DFT results

## SmSb2O4Br (P4/mmm)
HSE06 results
atomic volume: 16.6 Å^3/atom